When NbSeS (space group Pnma) is calculated with r2SCAN+rVV10 (remark: the magnetic order is undecided), the magnetic moment is 0.3 μ_B/atom.
We ran r²SCAN on WFeB₂ (space group Pmc2₁) (remark: the magnetic order is undecided) and found that its magnetic moment is 0.5 μ_B/atom.
When Li₂SrGeS₄ (space group I-42m) is calculated with r²SCAN, the magnetic moment is 0.0 μ_B/atom.
When ordered MgSn₀.₅Ge₀.₅N₂ (space group Pc) is calculated with HSE06, the magnetic moment is 0.0 μ_B/atom.
When ScAl3O6 (space group R3) is calculated with r²SCAN, the magnetic moment is 0.0 μ_B/atom.
When Zr₁₉Te₂₀ (space group R3m) is calculated with PBEsol, the magnetic moment is 0.0 μ_B/atom.
When Li3TaO4 (space group P2/c) is calculated with HSE06, the magnetic moment is 0.0 μ_B/atom.
We ran r2SCAN+U on Cu₂Ta₄O₁₁ (space group C2/c) and found that its magnetic moment is 0.0 μ_B/atom.